Computed values

Y₂OS (P4/nmm) by r2SCAN => reflection dip wavelength λ_dip 570 nm, reflectivity at the dip 33 %
Y₅Ge₃C (P6₃/mcm) by r2SCAN => reflection dip wavelength λ_dip 670 nm, reflectivity at the dip 40 %
Sr₄Ag₃Ga (Pmm2) by r2SCAN => reflection dip wavelength λ_dip 430 nm, reflectivity at the dip 45 %
Sc4Pt3In (P4/mmm) by r2SCAN => reflection dip wavelength λ_dip 450 nm, reflectivity at the dip 27 %